AgMg2InTe4 (I-42m), P at the Te position by the study of a defect (r2SCAN+rVV10, against HSE06's band edges, with one trapped carrier's self-interaction removed) => defect's formation energy in mid-gap, under the growth that favours it 0.93 eV
CaAgSb (Pnma) by r2SCAN => magnetic moment 0.0 μB per atom
V6PdGa (Pm-3) by r2SCAN => calculated band gap 0.0 eV
SnTe5(10-1) slab (P2/m) by r2SCAN+rVV10 => surface energy 0.4 J/m²
MgZr6O12 (R-3) by r2SCAN+rVV10 => magnetic moment 0.1 μB per atom
Ca7LaAg16Te16 (P-3m1) by HSEsol => largest atomic moment 0.10 μB, magnetisation 0.01 T
Heusler Co2FeSn (Fm-3m), double counting: fixed, kelvin: 600 by r2SCAN+DMFT at 600 K with a fixed double counting => magnetic ions' share of the states at the poorer edge of the gap by DMFT, taken as 0 if there is no gap or a wide band sets it 0.00 %
Fe2SiO4 (Pnma), (010) surface, on: cation by r2SCAN+U (remark: with the H2O split) => adsorption energy of H2O on a metal or metalloid ion -1.87 eV
ordered LaTe0.25S0.75(10-12) slab (P63/mmc) by r2SCAN => surface energy 0.9 J/m²
ordered Mg0.75Hg0.25Te (R3m) by a fit to the RPA's screening (on r2SCAN's bands) => inverse range of the screening 1.09 Å⁻¹
Hf4TaN4 (I4/m), compare: mixture by PBEsol against the same mixture relaxed again => energy in PBEsol above the mixture of its competing phases 47 meV per atom
V4W3(103) slab (I4/mmm) by r2SCAN => work function 4.1 eV
AgIn3P2Se2 (P-4m2) by HSE06 => calculated band gap 0.9 eV
Nb2SeF14 (P21/c) by r2SCAN+rVV10 => bulk modulus 12 GPa
AgZn2O(BO3) (P21/c) by HSEsol => volume 14 Å³ per atom
CoPtO2 (R-3m) by r2SCAN+rVV10 => volume 10 Å³ per atom
Nb2Pt3 (Immm) by r2SCAN+rVV10 => magnetic moment 0.0 μB per atom
La2Pd5Ge2 (P4/mmm) by r2SCAN => formation energy -0.9 eV per atom
tetragonal Mn2B (I4/mcm), (211) surface by r2SCAN => work function 4.7 eV
Mg4Zr (C2/m) by r2SCAN => mean surface energy of the equilibrium shape 0.96 J/m², share of the equilibrium shape on its main form of face 21.7 %, flatness of the equilibrium shape 1.11, elongation of the equilibrium shape 1.08, sphericity of the equilibrium shape 0.93, formation energy of a 5 nm particle 0.171 eV per atom
Ag4Hg3Sn2Se9 (P1) by HSE06 => complexity factor of the holes in HSE06 1.0, hole mass in HSE06, in the lightest direction 0.42 mₑ, hole mass in HSE06, in the heaviest direction 2.62 mₑ, least vertical distance from the holes' band to the next, near its edge, in HSE06 0.08 eV, assured complexity factor of the holes in HSE06 1.0, assured density-of-states mass of the holes in HSE06 0.87 mₑ
ordered Mg0.2Zn0.8S(100) slab (I-4) by r2SCAN => surface energy 0.7 J/m²
Al4GeC4 (P63mc) by the study of doping limits (r2SCAN, against HSE06's band edges) => n-type doping limit below the conduction-band bottom 1.17 eV, p-type doping limit above the valence-band top 0.16 eV, higher doping limit 1.17 eV
Tl3AsSe3 (R3m) by r2SCAN => bulk modulus 19 GPa
ZnAlAsS (Pmm2) by r2SCAN => formation energy -0.8 eV per atom
La2ZnO4 (Cmce) by HSE06 => calculated least direct gap 3.12 eV
Mg2Ga2Se4S (P-3m1), start: r²SCAN, carriers: electrons by G0W0@r2SCAN, with spin-orbit coupling where it matters, at 300 K => density-of-states mass of the electrons by G0W0 0.18 mₑ
ordered Mg0.5Cd0.5Se (Pna21) by r2SCAN+rVV10 => bulk modulus 52 GPa
PbSnO2 (Pmmn) by r2SCAN+rVV10 => density 7.14 g/cm³, energy above competing phases 364 meV/atom, cohesive energy 4.17 eV/atom
Ca4Ti3O10 (Pbca), neutral O vacancy by r2SCAN => change of the net moment by a vacancy 0.10 μB
SmPd3S4 (Pm-3n) by HSE06 (remark: 4f levels left out) => calculated band gap 0.0 eV
Mg3PdAl4(HPO4)4(PO4)4·8H2O (P1) by r2SCAN (remark: the magnetic order is undecided) => largest atomic moment 1.40 μB, magnetisation 0.03 T, lead of parallel spins over the best other order 0.0 meV per magnetic atom